At the PBEsol level, Ti8N (space group P42/mnm) shows a formation energy of -0.4 eV/atom.

According to HSE06, triclinic Cr$_2$VNb$_2$N$_5$ (space group #1) (ordered Cm structure) (remark: doubtful: it includes the strain energy of another functional's geometry) has an energy relative to the C2/m ordering of 9.738 meV/atom.

At the AFQMC level, CsRbBa2P2 (space group P-4m2) shows an energy of cohesion of 2.728 eV/atom.

According to SevenNet-l3i5 (machine-learned potential), RbLi₂YCl₆ (space group R-3) (constrained to the RbLi₂BiCl₆ lattice) has a single-crystal elastic constant C44 of 4.47 GPa, a Poisson's ratio (Hill) of 0.281, an aggregate compressional wave velocity V$_P$ of 3.092 km/s, a transverse elastic wave velocity in the polycrystal of 1.706 km/s and a Debye temperature from elastic constants of 180.0 K.